DFT results

half-Heusler MgCuBi in F-43m, #216, (110)-oriented surface, 6.7 Å thick layer; DFT-PBEsol; average nearest-neighbor distance 2.667 Å; slab thickness between the outermost nuclei 4.897 Å; smallest interatomic separation 2.553 Å
Ni₂GeSi in P2₁, #4, (100)-oriented surface, 13.7 Å thick layer; DFT-PBEsol; average nearest-neighbor distance 2.339 Å; slab thickness between the outermost nuclei 12.60 Å; smallest interatomic separation 2.240 Å
NaCuSe in P4/nmm, #129, (100)-oriented surface, 10.1 Å thick layer; DFT-PBEsol; average nearest-neighbor distance 2.553 Å; slab thickness between the outermost nuclei 8.340 Å; smallest interatomic separation 2.368 Å
CoMoGe₂ in P2₁, #4, (100)-oriented surface, 14.5 Å thick layer; DFT-PBEsol; average nearest-neighbor distance 2.421 Å; slab thickness between the outermost nuclei 13.78 Å; smallest interatomic separation 2.281 Å
IrCo₅ in Cmmm, #65, (010)-oriented surface, 21.0 Å thick layer; DFT-PBEsol; average nearest-neighbor distance 2.456 Å; slab thickness between the outermost nuclei 19.27 Å; smallest interatomic separation 2.419 Å
WRuN in P4/nmm, #129, (100)-oriented surface, 7.1 Å thick layer; DFT-PBE; average nearest-neighbor distance 2.202 Å; slab thickness between the outermost nuclei 5.726 Å; smallest interatomic separation 2.023 Å
WMoO4 in Cmmm, (100) surface, 10.5 Å film; DFT-PBEsol; average nearest-neighbor distance 1.942 Å; slab thickness between the outermost nuclei 9.948 Å; smallest interatomic separation 1.831 Å
TiMoSi₂ in Imm2, #44, (100)-oriented surface, 7.7 Å thick layer; DFT-PBEsol; average nearest-neighbor distance 2.514 Å; slab thickness between the outermost nuclei 6.032 Å; smallest interatomic separation 2.448 Å
CsNa2BO3 in Pmmn, (100) surface, 8.8 Å film; DFT-PBE; average nearest-neighbor distance 1.905 Å; slab thickness between the outermost nuclei 7.845 Å; smallest interatomic separation 1.377 Å
Hf₂GaSi in Pmn2₁, #31, (100)-oriented surface, 3.7 Å thick layer; DFT-PBEsol; average nearest-neighbor distance 2.624 Å; slab thickness between the outermost nuclei 2.559 Å
graphite (C) in P6₃/mmc, #194, free-standing 2D crystal, 3L; r2SCAN+rVV10; average nearest-neighbor distance 1.418 Å; thickness d from the bottommost to the topmost atom 6.714 Å; mean interlayer d-spacing 3.357 Å
SiO₂ in Pna2₁, #33, (100)-oriented surface, 5.1 Å thick layer; DFT-PBE; average nearest-neighbor distance 1.638 Å; smallest interatomic separation 1.619 Å
CGeSi₄ in Imm2, #44, (010)-oriented surface, 3.6 Å thick layer; DFT-PBEsol; average nearest-neighbor distance 2.075 Å; slab thickness between the outermost nuclei 5.221 Å; smallest interatomic separation 1.806 Å
Fe₂Ni₃ in R-3m, #166, (10-11)-oriented surface, 6.4 Å thick layer; DFT-PBEsol; average nearest-neighbor distance 2.381 Å; slab thickness between the outermost nuclei 5.736 Å; smallest interatomic separation 2.360 Å
GaAlTe₂ in P3m1, #156, free-standing 2D crystal, 3L; PBE+D3(BJ); average nearest-neighbor distance 2.583 Å; thickness d from the bottommost to the topmost atom 21.92 Å; mean interlayer d-spacing 8.426 Å
MgSbSe3 in R-3, sheet, 3 layers; PBE+D3(BJ); average nearest-neighbor distance 2.561 Å; thickness d from the bottommost to the topmost atom 17.12 Å; mean interlayer d-spacing 6.749 Å